Computed values

the surface obtained from the bare (111) face of bixbyite-structured In₂O₃ by exchanging 3.4 O per nm² for 2 Br apiece (1.78 nm² surface cell) was studied in r2SCAN+rVV10 (remark: a rebuilt layer, which a real surface needn't reach; from a provisional projection), where its mean Br-In ICOHP for added Br bonded to 3 In equals -2.43 eV and its avg. Br-In bond order from ICOBI, added Br on 3 In equals 0.36.